{"compound": "Hf2TeS3Cl4", "space_group": "Cm", "method": "rev-vdW-DF2", "reciprocal of the direction-averaged inverse hole effective mass [m0]": 1.564, "median energy of optical excitations [eV]": 5.282, "HfS2Cl2–HfTe2Cl2 mixing energy (C2/m endmembers as reference) [meV/atom]": -8.293}
{"compound": "Mg2AgGaSe2S2", "space_group": "Fmm2", "method": "r²SCAN", "remark": "doubtful: two programs disagree under PBEsol", "reciprocal of the direction-averaged inverse hole effective mass [m0]": 1.895}
{"compound": "InGa4P5", "space_group": "I-4m2", "method": "GGA-PBEsol", "reciprocal of the direction-averaged inverse hole effective mass [m0]": 0.203, "Voigt–Reuss–Hill shear modulus [GPa]": 47.61, "VRH Young's modulus [GPa]": 119.4, "C11 [GPa]": 152.5, "C12 [GPa]": 29.81}
{"compound": "KTlCl2", "space_group": "Fm-3m", "method": "r²SCAN", "reciprocal of the direction-averaged inverse hole effective mass [m0]": 1.478}
{"compound": "Li3PS4", "space_group": "I-42m", "method": "r²SCAN", "reciprocal of the direction-averaged inverse hole effective mass [m0]": 1.439}
{"compound": "Cu4Cd2SiGeSe4Te4", "space_group": "P1", "method": "r²SCAN", "reciprocal of the direction-averaged inverse hole effective mass [m0]": 0.167, "Cu2CdSiSe2Te2–Cu2CdGeSe2Te2 mixing energy (C2 endmembers as reference) [meV/atom]": 0.710}
{"compound": "BiGaO3", "space_group": "R-3", "method": "optPBE-vdW", "reciprocal of the direction-averaged inverse hole effective mass [m0]": 1.861}
{"compound": "Ba2MgF6", "space_group": "I4/mmm", "method": "r²SCAN", "remark": "doubtful", "reciprocal of the direction-averaged inverse hole effective mass [m0]": 2.792}
{"compound": "Pb4SnS5", "space_group": "I4/m", "method": "r2SCAN+rVV10", "remark": "doubtful: the gap is so narrow that the bands may be inverted", "reciprocal of the direction-averaged inverse hole effective mass [m0]": 0.105}
{"compound": "InSnCrF6", "space_group": "P3", "method": "r2SCAN+rVV10", "remark": "doubtful", "reciprocal of the direction-averaged inverse hole effective mass [m0]": 3.295, "Voigt–Reuss–Hill shear modulus [GPa]": 13.82, "VRH Young's modulus [GPa]": 35.50, "C11 [GPa]": 64.90, "C12 [GPa]": 41.68, "C13 [GPa]": 14.85}
{"compound": "stannite Cu2CdGeS4", "method": "SG4", "reciprocal of the direction-averaged inverse hole effective mass [m0]": 0.244}
{"compound": "CoTeI", "space_group": "C2/m", "method": "r2SCAN+rVV10", "reciprocal of the direction-averaged inverse hole effective mass [m0]": 1.122}